Simulation summary

With LAK on r2SCAN geometries, we obtain for an O atom (bonded to 1 In and 3 Zn; 3.21 Å from the defect) at an O vacancy (charge 0; the missing O was bonded to 3 In; nearest metals In at 2.0 Å, In at 2.3 Å, In at 2.6 Å, Zn at 3.2 Å and Zn at 3.3 Å) in non-crystalline In-Zn oxide of metal composition In:Zn = 1:1 (remark: such values missed their lab check; a learned potential made the glass; it may ionize in a larger cell) a ¹⁷O NMR quadrupolar coupling parameter C_Q of -1.80 MHz. With HSE06 on r2SCAN geometries, we obtain for an O atom (bonded to 3 In at 2.07 to 2.21 Å) in amorphous In2O3 (defect-free, quenched sample 6) (remark: such values missed their lab check; a learned potential made the glass) a ¹⁷O NMR quadrupolar coupling parameter C_Q of 3.54 MHz. Calculations on an O atom (bonded to 2 In and 2 Zn at 1.98 to 2.15 Å) in non-crystalline In-Zn oxide of metal composition In:Zn = 1:2 (quenched sample no. 6, free of defects) with HSE06 on r2SCAN geometries (remark: such values missed their lab check; a learned potential made the glass; the sign means little, as η is near 1) yield a ¹⁷O NMR quadrupolar coupling parameter C_Q of -1.98 MHz. With HSE06 on r2SCAN geometries, we obtain for an O atom (bonded to 3 In and 1 Zn; 2.52 Å from the defect) at an O vacancy holding one H (charge +1; as H on metal; the missing O was bonded to 3 In and 1 Zn; nearest metals In at 2.0 Å, Zn at 2.2 Å, In at 2.2 Å, In at 2.7 Å and Zn at 3.3 Å) in non-crystalline In-Zn oxide of metal composition In:Zn = 2:1 (remark: such values missed their lab check; a learned potential made the glass) a ¹⁷O NMR quadrupolar coupling parameter C_Q of 5.67 MHz. With r²SCAN, we obtain for an O atom (bonded to 3 Ga; 3.08 Å from the defect) at an O vacancy (charge +2; the missing O was bonded to 3 Ga; nearest metals Ga at 2.0 Å, Ga at 2.5 Å, Ga at 3.1 Å, Ga at 3.5 Å and Ga at 3.5 Å) in non-crystalline Ga-Zn oxide of metal composition Ga:Zn = 2:1 (remark: such values missed their lab check; a learned potential made the glass) a ¹⁷O NMR quadrupolar coupling parameter C_Q of 5.71 MHz and an asymmetry η_Q of the quadrupole coupling tensor of 0.41. With LAK on r2SCAN geometries, we obtain for an O atom (bonded to 2 Ga and 1 Zn; 2.91 Å from the defect) at an O vacancy holding one H (charge -1; as H on metal; the missing O was bonded to 2 In and 2 Zn; nearest metals Zn at 1.7 Å, In at 1.8 Å, Zn at 2.0 Å, In at 2.4 Å and In at 3.5 Å) in amorphous In-Ga-Zn oxide (In:Ga:Zn = 2:1:3) (remark: such values missed their lab check; a learned potential made the glass; it may ionize in a larger cell; metals trap two of the electrons, and in HSE06 such forms are almost never as stable as charge +1) a ¹⁷O NMR quadrupolar coupling parameter C_Q of 4.29 MHz. Calculations on an O atom (bonded to 3 In; 2.75 Å from the defect) at interstitial H (charge -1; as H on metal; nearest metals Zn at 1.7 Å, Zn at 2.0 Å, In at 2.4 Å, In at 2.8 Å and Ga at 3.6 Å) in amorphous 2:3:1 indium-gallium-zinc oxide with HSE06 on r2SCAN geometries (remark: such values missed their lab check; a learned potential made the glass; usually not the lowest form at this charge; includes a lasting rearrangement of the glass) yield a ¹⁷O NMR quadrupolar coupling parameter C_Q of 5.46 MHz. With LAK on r2SCAN geometries, we obtain for an O atom (neighbours Zn at 1.92 Å (which has 4 O), Zn at 1.96 Å (4 O), Zn at 2.01 Å (4 O), Ga at 2.10 Å (3 O); 3.09 Å from the defect) at an O vacancy holding one H (charge -1; as H on metal; the missing O was bonded to 2 In and 1 Ga; nearest metals Ga at 1.6 Å, In at 1.7 Å, In at 2.4 Å, Zn at 3.3 Å and Zn at 3.7 Å) in amorphous In-Ga-Zn oxide (In:Ga:Zn = 5:1:6) (remark: such values missed their lab check; a learned potential made the glass; it may ionize in a larger cell; metals trap two of the electrons, and in HSE06 such forms are almost never as stable as charge +1) a ¹⁷O NMR quadrupolar coupling parameter C_Q of 1.75 MHz and an asymmetry η_Q of the quadrupole coupling tensor of 0.58. Calculations on an O atom (bonded to 3 In; to 4 In without the defect; 2.51 Å from the defect) at an O vacancy holding one H (charge -1; as H on metal; the missing O was bonded to 2 In and 1 Ga; nearest metals Ga at 1.8 Å, In at 2.0 Å, In at 2.4 Å, In at 3.4 Å and In at 3.5 Å) in amorphous In-Ga oxide (In:Ga = 2:1) with LAK on r2SCAN geometries (remark: such values missed their lab check; a learned potential made the glass; it may ionize in a larger cell; metals trap two of the electrons, and in HSE06 such forms are almost never as stable as charge +1; includes a lasting rearrangement of the glass) yield a ¹⁷O NMR quadrupolar coupling parameter C_Q of 4.71 MHz. With HSE06 on r2SCAN geometries, we obtain for an O atom (neighbours Ga at 1.85 Å (which has 4 O), Ga at 1.87 Å (4 O), In at 2.12 Å (5 O); 2.42 Å from the defect) at an O vacancy (charge +2; the missing O was bonded to 2 In and 1 Ga; nearest metals Ga at 2.1 Å, In at 2.2 Å, In at 2.3 Å, In at 3.2 Å and Zn at 3.3 Å) in amorphous 3:1:1 indium-gallium-zinc oxide (remark: such values missed their lab check; a learned potential made the glass; includes a lasting rearrangement of the glass) a ¹⁷O NMR quadrupolar coupling parameter C_Q of 5.26 MHz and an asymmetry η_Q of the quadrupole coupling tensor of 0.07. With HSE06 on r2SCAN geometries, we obtain for an O atom (bonded to 1 In, 1 Ga and 2 Zn; 2.65 Å from the defect) at an O vacancy with one H 2.4 Å away (charge -1; as H on metal; the missing O was bonded to 2 Ga and 1 Zn; the metals nearest to the vacant site are Zn at 1.4 Å, Ga at 1.4 Å, Ga at 2.0 Å, Zn at 3.4 Å and Zn at 3.7 Å) in InGaZnO4 quenched into the amorphous state at 3 K ps⁻¹ (remark: such values missed their lab check; a learned potential made the glass; it may ionize in a larger cell; metals trap two of the electrons, and in HSE06 such forms are almost never as stable as charge +1) a ¹⁷O NMR quadrupolar coupling parameter C_Q of -3.56 MHz. With r²SCAN, we obtain for an O atom (bonded to 1 In and 2 Ga at 1.89 to 2.10 Å) in amorphous In-Ga oxide (In:Ga = 1:5) (defect-free, quenched sample 4) (remark: such values missed their lab check; a learned potential made the glass) a ¹⁷O NMR quadrupolar coupling parameter C_Q of 6.13 MHz and an asymmetry η_Q of the quadrupole coupling tensor of 0.36. Calculations on an O atom (bonded to 1 Ga and 2 Zn; 2.62 Å from the defect) at an O vacancy holding one H (charge +1; as H on metal; the missing O was bonded to 1 Ga and 3 Zn; nearest metals Zn at 1.9 Å, Ga at 2.0 Å, Zn at 2.0 Å, Zn at 2.4 Å and Zn at 3.1 Å) in amorphous Ga-Zn oxide (Ga:Zn = 1:5) with r²SCAN (remark: such values missed their lab check; a learned potential made the glass) yield a ¹⁷O NMR quadrupolar coupling parameter C_Q of 5.20 MHz and an asymmetry η_Q of the quadrupole coupling tensor of 0.31. Calculations on an O atom (bonded to 4 Zn; 3.33 Å from the defect) at an O vacancy with one H 2.6 Å away (charge +1; as H on metal; the missing O was bonded to 1 In and 3 Zn; the metals nearest to the vacant site are Zn at 2.4 Å, Zn at 2.6 Å, Zn at 2.7 Å, In at 2.9 Å and Zn at 3.1 Å) in amorphous In-Zn oxide (In:Zn = 1:5) with r²SCAN (remark: such values missed their lab check; a learned potential made the glass; includes a lasting rearrangement of the glass) yield a ¹⁷O NMR quadrupolar coupling parameter C_Q of -2.60 MHz and an asymmetry η_Q of the quadrupole coupling tensor of 0.85. With HSE06 on r2SCAN geometries, we obtain for an O atom (bonded to 2 In and 2 Ga; 2.84 Å from the defect) at an O vacancy holding one H (charge +1; as H on metal; the missing O was bonded to 1 In and 2 Ga; nearest metals Ga at 1.9 Å, In at 2.1 Å, Ga at 2.4 Å, Zn at 2.8 Å and In at 3.6 Å) in amorphous In-Ga-Zn oxide (In:Ga:Zn = 1:2:1) (remark: such values missed their lab check; a learned potential made the glass) a ¹⁷O NMR quadrupolar coupling parameter C_Q of -2.43 MHz. Calculations on an O atom (bonded to 1 Ga and 2 Zn; 3.56 Å from the defect) at interstitial H (charge -1; as H on metal; nearest metals Zn at 1.7 Å, Ga at 1.7 Å, Ga at 2.7 Å, Zn at 2.8 Å and Zn at 3.1 Å) in non-crystalline Ga-Zn oxide of metal composition Ga:Zn = 1:2 with LAK on r2SCAN geometries (remark: such values missed their lab check; a learned potential made the glass; usually not the lowest form at this charge) yield a ¹⁷O NMR quadrupolar coupling parameter C_Q of 4.78 MHz. Calculations on an O atom (neighbours Ga at 1.85 Å (which has 4 O), Ga at 1.94 Å (4 O), Ga at 2.05 Å (5 O); H at 2.25 Å; 2.25 Å from the defect) at interstitial H (charge -1; as H on metal; nearest metals Zn at 1.6 Å, Ga at 1.8 Å, Ga at 2.7 Å, Ga at 2.8 Å and Ga at 2.8 Å) in non-crystalline Ga-Zn oxide of metal composition Ga:Zn = 5:1 with r²SCAN (remark: such values missed their lab check; a learned potential made the glass; usually not the lowest form at this charge) yield a ¹⁷O NMR quadrupolar coupling parameter C_Q of 6.14 MHz and an asymmetry η_Q of the quadrupole coupling tensor of 0.19. Calculations on an O atom (bonded to 1 Ga and 2 Zn; 2.77 Å from the defect) at an O vacancy holding two H (charge 0; as two H on metals; the missing O was bonded to 2 Ga and 2 Zn; nearest metals Zn at 1.9 Å, Ga at 2.0 Å, Ga at 2.1 Å, Zn at 2.4 Å and Zn at 3.4 Å) in amorphous 1:3:2 indium-gallium-zinc oxide with r²SCAN (remark: such values missed their lab check; a learned potential made the glass) yield a ¹⁷O NMR quadrupolar coupling parameter C_Q of 4.16 MHz and an asymmetry η_Q of the quadrupole coupling tensor of 0.79. Calculations on an O atom (bonded to 1 In and 2 Ga at 1.86 to 2.18 Å) in amorphous In-Ga oxide (In:Ga = 1:2) (defect-free, quenched sample 7) with r²SCAN (remark: such values missed their lab check; a learned potential made the glass) yield a ¹⁷O NMR quadrupolar coupling parameter C_Q of 5.20 MHz and an asymmetry η_Q of the quadrupole coupling tensor of 0.28. With HSE06 on r2SCAN geometries, we obtain for an O atom (bonded to 3 In and 1 Zn at 2.08 to 2.24 Å) in amorphous 3:2:1 indium-gallium-zinc oxide (quenched sample no. 4, free of defects) (remark: such values missed their lab check; a learned potential made the glass) a ¹⁷O NMR quadrupolar coupling parameter C_Q of 3.54 MHz. With r²SCAN, we obtain for an O atom (bonded to 1 In and 3 Zn at 1.96 to 2.22 Å) in amorphous 1:1:2 indium-gallium-zinc oxide (quenched sample no. 7, free of defects) (remark: such values missed their lab check; a learned potential made the glass) a ¹⁷O NMR quadrupolar coupling parameter C_Q of 2.52 MHz and an asymmetry η_Q of the quadrupole coupling tensor of 0.82. Calculations on an O atom (bonded to 3 In and 1 Zn; 2.81 Å from the defect) at an O vacancy with one H 2.8 Å away (charge -1; as H on metal; the missing O was bonded to 1 In, 1 Ga and 2 Zn; the metals nearest to the vacant site are Ga at 1.5 Å, In at 1.8 Å, Zn at 2.7 Å, Zn at 2.9 Å and Zn at 3.0 Å) in amorphous 3:1:2 indium-gallium-zinc oxide with LAK on r2SCAN geometries (remark: such values missed their lab check; a learned potential made the glass; it may ionize in a larger cell; metals trap two of the electrons, and in HSE06 such forms are almost never as stable as charge +1) yield a ¹⁷O NMR quadrupolar coupling parameter C_Q of -1.75 MHz. Calculations on an O atom (bonded to 3 In; 3.11 Å from the defect) at an O vacancy (charge 0; the missing O was bonded to 2 In and 1 Ga; nearest metals In at 1.3 Å, In at 1.9 Å, Ga at 2.6 Å, Zn at 3.1 Å and In at 3.9 Å) in amorphous 4:1:1 indium-gallium-zinc oxide with LAK on r2SCAN geometries (remark: such values missed their lab check; a learned potential made the glass) yield a ¹⁷O NMR quadrupolar coupling parameter C_Q of 4.38 MHz. Calculations on an O atom (neighbours Ga at 1.84 Å (which has 4 O), Ga at 1.97 Å (3 O), In at 2.14 Å (6 O); 2.52 Å from the defect) at an O vacancy with one H 2.6 Å away (charge -1; as H on metal; the missing O was bonded to 1 In and 2 Ga; the metals nearest to the vacant site are Ga at 1.4 Å, In at 1.9 Å, Ga at 2.1 Å, Zn at 3.1 Å and Ga at 3.4 Å) in amorphous 1:4:1 indium-gallium-zinc oxide with LAK on r2SCAN geometries (remark: such values missed their lab check; a learned potential made the glass; metals trap two of the electrons, and in HSE06 such forms are almost never as stable as charge +1) yield a ¹⁷O NMR quadrupolar coupling parameter C_Q of 5.29 MHz and an asymmetry η_Q of the quadrupole coupling tensor of 0.30.